- indium gallium oxide (amorphous, 1 In per 5 Ga), O atom (bonded to 3 Ga; 2.53 Å from the defect) at an O vacancy holding one H (charge -1; as H on metal; the missing O was bonded to 3 Ga; nearest metals Ga at 1.4 Å, Ga at 1.9 Å, Ga at 2.0 Å, Ga at 3.2 Å and Ga at 3.5 Å): r2SCAN meta-GGA (remark: such values missed their lab check; a learned potential made the glass; metals trap two of the electrons, and in HSE06 such forms are almost never as stable as charge +1) nuclear quadrupole coupling constant C_Q of ¹⁷O 3.54 MHz, η_Q 0.76
- indium gallium oxide (amorphous, 1 In per 1 Ga), O atom (bonded to 2 In and 2 Ga; to 1 In and 2 Ga without the defect; 2.90 Å from the defect) at interstitial H (charge -1; as a hydroxyl; nearest metals Ga at 2.4 Å, Ga at 2.6 Å, Ga at 2.6 Å, In at 2.7 Å and In at 3.4 Å): HSE06 on r2SCAN geometries (remark: such values missed their lab check; a learned potential made the glass; metals trap two of the electrons, and in HSE06 such forms are almost never as stable as charge +1) nuclear quadrupole coupling constant C_Q of ¹⁷O -3.37 MHz
- amorphous Ga-Zn oxide (Ga:Zn = 2:1), O atom (bonded to 2 Ga and 1 Zn; 3.63 Å from the defect) at an O vacancy (charge 0; the missing O was bonded to 2 Ga and 1 Zn; nearest metals Ga at 1.5 Å, Ga at 1.7 Å, Zn at 2.6 Å, Zn at 3.2 Å and Ga at 3.6 Å): HSE06 on r2SCAN geometries (remark: such values missed their lab check; a learned potential made the glass) nuclear quadrupole coupling constant C_Q of ¹⁷O 5.97 MHz
- indium gallium oxide (amorphous, 2 In per 1 Ga), O atom (bonded to 2 In and 1 Ga; 1.98 Å from the defect) at interstitial H (charge +1; as a hydroxyl; nearest metals In at 2.5 Å, In at 2.7 Å, Ga at 2.7 Å, In at 2.7 Å and In at 2.9 Å): HSE06 on r2SCAN geometries (remark: such values missed their lab check; a learned potential made the glass) nuclear quadrupole coupling constant C_Q of ¹⁷O 4.08 MHz
- amorphous multicomponent oxide with In, Ga and Zn cations in a mole ratio of 1:4:1, O atom (bonded to 1 In and 2 Ga at 1.85 to 2.13 Å), quenched structure 4, no defects: r2SCAN meta-GGA (remark: such values missed their lab check; a learned potential made the glass) nuclear quadrupole coupling constant C_Q of ¹⁷O 5.50 MHz, η_Q 0.55
- amorphous In-Zn oxide (In:Zn = 2:1), O atom (bonded to 3 In and 1 Zn at 2.10 to 2.20 Å), defect-free, quenched sample 4: r2SCAN meta-GGA (remark: such values missed their lab check; a learned potential made the glass) nuclear quadrupole coupling constant C_Q of ¹⁷O 1.67 MHz, η_Q 0.39
- indium gallium oxide (amorphous, 1 In per 2 Ga), O atom (bonded to 3 In and 1 Ga; 3.26 Å from the defect) at an O vacancy holding one H (charge -1; as H on metal; the missing O was bonded to 2 In and 2 Ga; nearest metals In at 1.8 Å, Ga at 2.0 Å, In at 2.1 Å, Ga at 2.5 Å and Ga at 3.7 Å): r2SCAN meta-GGA (remark: such values missed their lab check; a learned potential made the glass; metals trap two of the electrons, and in HSE06 such forms are almost never as stable as charge +1) nuclear quadrupole coupling constant C_Q of ¹⁷O 2.82 MHz, η_Q 0.40
- amorphous multicomponent oxide with In, Ga and Zn cations in a mole ratio of 3:2:1, O atom (bonded to 2 In and 1 Ga; 3.11 Å from the defect) at an O vacancy holding one H (charge +1; as H on metal; the missing O was bonded to 3 In and 1 Ga; nearest metals In at 2.1 Å, In at 2.3 Å, In at 2.3 Å, Ga at 2.4 Å and Ga at 3.7 Å): r2SCAN meta-GGA (remark: such values missed their lab check; a learned potential made the glass) nuclear quadrupole coupling constant C_Q of ¹⁷O 5.24 MHz, η_Q 0.20
- amorphous multicomponent oxide with In, Ga and Zn cations in a mole ratio of 2:3:1, O atom (bonded to 2 In and 2 Ga at 1.96 to 2.35 Å), quenched structure 3, no defects: HSE06 on r2SCAN geometries (remark: such values missed their lab check; a learned potential made the glass) nuclear quadrupole coupling constant C_Q of ¹⁷O -3.92 MHz
- gallium zinc oxide (amorphous, 5 Ga per 1 Zn), O atom (bonded to 2 Ga and 2 Zn at 1.88 to 2.30 Å), quenched structure 5, no defects: r2SCAN meta-GGA (remark: such values missed their lab check; a learned potential made the glass) nuclear quadrupole coupling constant C_Q of ¹⁷O -3.16 MHz, η_Q 0.59
- indium zinc oxide (amorphous, 1 In per 2 Zn), O atom (bonded to 2 In and 2 Zn; 3.94 Å from the defect) (the higher in coupling of 2 such) at an O vacancy holding two H (charge +2; as one H on metal and a hydroxyl; the missing O was bonded to 2 In and 2 Zn; nearest metals In at 2.1 Å, Zn at 2.1 Å, Zn at 2.4 Å, In at 2.8 Å and Zn at 3.0 Å): r2SCAN meta-GGA (remark: such values missed their lab check; a learned potential made the glass) nuclear quadrupole coupling constant C_Q of ¹⁷O 1.66 MHz, η_Q 0.80
- gallium zinc oxide (amorphous, 1 Ga per 2 Zn), O atom (bonded to 4 Zn at 1.91 to 2.01 Å), quenched structure 4, no defects: HSE06 on r2SCAN geometries (remark: such values missed their lab check; a learned potential made the glass; the sign means little, as η is near 1) nuclear quadrupole coupling constant C_Q of ¹⁷O -1.77 MHz